{"compound": "PdNi2Zn", "space_group": "No. 123", "method": "PET-OMat-S (machine-learned potential)", "remark": "without LO-TO splitting", "highest zone-center phonon [cm-1]": 246}